Simulation summary

a Ga vacancy near the interface of pseudomorphic Al0.5Ga0.5N on GaN(0001), 1.6 Å into the GaN from interface 2, the N face, (000-1), of GaN against Al0.5Ga0.5N, at a site bonded to 4 N by TASK (remark: one site in one model; a metastable level in HSE06; the defect moves or rebonds away from this site; not converged with the cell's size; the same calculation in HSE06 missed its lab check) → ε(+3/+2) − E_VBM, GaN 0.48 eV
H_i near the HfO2/GaN(0001) interface, 2.4 Å from interface 2 toward the GaN bulk, N-polar GaN(000-1) in contact with HfO2, +1 charge state bonded to 1 N, -1 charge state bonded to 3 Ga by r2SCAN meta-GGA (remark: one site in one model; one charge is only metastable; its depth differs with its charge; the same calculation in HSE06 missed its lab check) → ε(+1/0) − E_VBM, GaN 4.79 eV, ε(+1/-1) − E_VBM, GaN 2.87 eV
Ga dangling bond (backed by three N) after S addition, near the interface of SiO2 on the polar faces of GaN, 0.7 Å into the GaN from its (0001) gallium-face interface with SiO2 (interface 1) by HSE06 hybrid DFT (remark: one site in one model; one charge is only metastable; a lower structure may be missing; the passivant also bonds to other atoms; this method missed its lab check) → ε(+2/+1) − E_VBM, GaN -0.20 eV
H-decorated V_N near the interface between Si3N4 and the polar GaN surfaces, depth 1.4 Å in a-Si3N4 from interface 2 with the N face (000-1) of GaN by TASK (remark: one site in one model; the passivant doesn't stay bonded at the defect; its depth differs with its charge; the same calculation in HSE06 missed its lab check) → ε(+2/0) − E_VBM, GaN 2.22 eV
interstitial O near the interface of Al2O3 on GaN(0001), 0.2 Å into the amorphous Al2O3 from interface 2, the N face, (000-1), of GaN against Al2O3, bonded to 3 Al at charge 0, bonded to 4 Al at charge -2 by HSE06 hybrid DFT (remark: one site in one model; the defect moves or rebonds away from this site; its depth differs with its charge; this method missed its lab check) → ε(0/-2) − E_VBM, GaN 2.03 eV, conduction band minimum of GaN minus the (0/-2) charge transition level 1.18 eV, Fermi level above the amorphous Al2O3 VBM at which charge states 0 and -2 have equal formation energy 3.28 eV, conduction band minimum of amorphous Al2O3 minus the (0/-2) charge transition level 2.16 eV
Ga vacancy near the Al2SiO5/GaN(0001) interface, depth 6.1 Å in GaN, interface 1 = Ga-polar (0001) GaN meeting Al2SiO5, 4 N nearest neighbours by r2SCAN meta-GGA (remark: one site in one model; a metastable level in HSE06; a broken-symmetry spin state; the same calculation in HSE06 missed its lab check) → ε(+1/0) − E_VBM, GaN 0.11 eV